DFT (r2SCAN) predicts that an O atom (neighbours Ga at 1.82 Å (which has 4 O), Ga at 1.83 Å (4 O), In at 2.10 Å (5 O)) in amorphous InGaZnO<sub>4</sub> with a low mass density of 5.53 g cm⁻³ (undefected host, quenched structure no. 8) (remark: not checked against measurements; a learned potential made the glass) has an O 1s XPS binding energy shift (initial-state approximation) referenced to the mean of all O sites in the defect-free film of 0.06 eV.